Calculated properties

BaNbMnSb2 (space group I-4m2, No. 119) / DFT (PBE) / DOS within ~0.2 eV of EF 0.563 states/eV per atom / spin polarization near the Fermi level -28.14 % / largest atomic spin magnetic moment 3.620 μ_B